First-principles data

Crystal & Symmetry & System & Theory & Remark & Result \\
\hline
ZnCd2O3 & Imm2, no. 44 & Vac_O defect, Wyckoff position 2b at (0, 0.5, 0.72), most favourable chemical potential limit for the defect & r²SCAN with HSE06 band edges & further charges may be stable & E_form (EF at midgap) -0.81 eV \\
IrSnCaO6 & P-31c, no. 163 & - & r²SCAN & - & EFG Vzz (Ir) 3.02 ×10²¹ V/m²; asymmetry parameter η of the Ir EFG tensor 0.28; Ir quadrupolar coupling constant CQ (absolute value) 59.6 MHz; highest zero-field quadrupole resonance frequency of the Ir nuclei 30.2 MHz \\
6R-TaSe2 & R3m, no. 160 & - & r²SCAN & - & θCW 135 K \\
Ba2TeSe3 & Immm, no. 71 & positive charge carriers (holes) & HSE06 + SOC & - & Seebeck coefficient α for a doping density of 1e+19/cm³ at 600 K -3 μV/K \\
U2N2Te & I4/mmm, no. 139 & - & r²SCAN & - & saturation magnetic polarisation Js 0.48 T; spin polarization at the Fermi level 100 % \\
AuSbO3 & C2/m, no. 12 & - & GW (G0W0@HSE06) & - & calculated energy gap 1.7 eV \\
Zr50Mo28Ni12B10 amorphous alloy & - & - & r²SCAN & a learned potential made the glass; the density missed its lab check & Young's modulus E 81.660 GPa; mean coordination by solid-angle shells 12.117; mean bond length by solid-angle shells 2.946 Å \\
Sr4SbSe2 & Cmcm, no. 63 & - & HSE & - & calculated direct band gap 0.67 eV; calculated Eg (with SOC) 0.63 eV \\
VCaSb2O8 & Cmmm, no. 65 & - & r²SCAN+U shifted to the HSE06 gap & - & calculated absorption onset energy minus bandgap 1.39 eV; direct-transition absorption onset at α = 10 × 10⁴ cm⁻¹ 3.94 eV; coefficient of direct absorption for 589 nm light 0.00 per μm; limiting efficiency of a 0.5-micrometre-thick solar cell based on the direct absorption spectrum 2.1 % \\
ZnPt2Pd4 & C2/m, no. 12 & - & r²SCAN & - & EFG Vzz (Pt) -3.25 ×10²¹ V/m²; asymmetry parameter η of the Pt EFG tensor 0.00 \\
BiRhTi & F-43m, no. 216 & positive charge carriers (holes) & HSE06 + SOC & - & Seebeck coefficient α for a doping density of 1e+18/cm³ at 300 K 576 μV/K; Seebeck coefficient α for a doping density of 1e+19/cm³ at 300 K 379 μV/K; Seebeck coefficient α for a doping density of 1e+20/cm³ at 300 K 194 μV/K; Seebeck coefficient α for a doping density of 1e+21/cm³ at 300 K 66 μV/K \\
Au2YSr2 & P4/mbm, no. 127 & - & r²SCAN & - & EFG Vzz (Au) 6.59 ×10²¹ V/m²; asymmetry parameter η of the Au EFG tensor 0.58; Au quadrupolar coupling constant CQ (absolute value) 87.2 MHz; highest zero-field quadrupole resonance frequency of the Au nuclei 46.0 MHz \\
Y2O2CN2 & P6_3/mmc, no. 194 & positive charge carriers (holes) & HSE06 + SOC & - & Seebeck coefficient α for a doping density of 1e+18/cm³ at 300 K 725 μV/K; Seebeck coefficient α for a doping density of 1e+19/cm³ at 300 K 527 μV/K; Seebeck coefficient α for a doping density of 1e+20/cm³ at 300 K 329 μV/K; Seebeck coefficient α for a doping density of 1e+21/cm³ at 300 K 136 μV/K \\
K2U3O8(TeO3)2 & P-1 & - & GW (G0W0@r²SCAN) & - & calculated direct band gap 4.18 eV; spectral weight of the quasiparticle peak at the VBM 0.74; Z_CBM 0.70; calculated Eg (with SOC) 3.80 eV; calculated direct band gap with SOC 3.83 eV \\
FeSc2 & I4/mmm, no. 139 & - & r²SCAN & - & elastic modulus 105 GPa \\
tetragonal CuMnAs & - & - & r²SCAN + SOC & - & μ_orb of Mn (spins ∥ c) 0.017 Bohr magnetons; Mn orbital moment for magnetization along the a axis 0.014 Bohr magnetons \\
PtCo2Zr & P4/mmm, no. 123 & - & r²SCAN & - & asymmetry parameter η of the Co EFG tensor 0.27 \\
Sr3BN3 & P4/mmm, no. 123 & Vac_B defect & HSE & - & trap depth Ec − Et (3−/2−) 0.04 eV \\
cubic Dy2O3 & - & Zr_Dy defect, 8a site, fractional coordinates 0, 0, 0, growth limit where the defect forms most readily & r²SCAN with HSE06 band edges & further charges may be stable & E_form (EF at midgap) -1.44 eV \\
Sr4Au2Bi5 & P2/m & 197Au Mössbauer spectrum & r²SCAN+rVV10 & - & quadrupolar splitting for Au 4.36 mm/s; EFG Vzz (Au) 39.3 ×10²¹ V/m²; asymmetry parameter η of the Au EFG tensor 0.54 \\
CaMn2AsO4 & C2 & - & r²SCAN+U & - & per-atom electron population of the occupied O(2p) states 5.2; centre of gravity of the occupied O 2p states with respect to the top of the valence band -4.44 eV \\
NpAuRbTe3 & Cmcm, no. 63 & - & r²SCAN+rVV10 & - & Au quadrupolar coupling constant CQ (absolute value) 75.0 MHz; highest zero-field quadrupole resonance frequency of the Au nuclei 37.6 MHz \\
alpha-quartz BeF2 & P3_121, no. 152 & 300 K & r²SCAN & - & κ_lat 3.8 W/m-K; lattice thermal conductivity κ_pure of isotopically pure material 3.8 W/m-K; lattice thermal conductivity at a grain size of 100 nm 3.3 W/m-K; phononic thermal diffusivity 1.5 mm²/s; mode-heat-capacity-weighted average anharmonic linewidth as a percentage of frequency 2.6 \\
V3LaO9 & C222_1, no. 20 & - & r²SCAN & - & root-mean-square displacement of La along one axis at 0 K 0.036 Å; root-mean-square displacement of V along one axis at 0 K 0.045 Å; root-mean-square displacement of O along one axis at 0 K 0.073 Å \\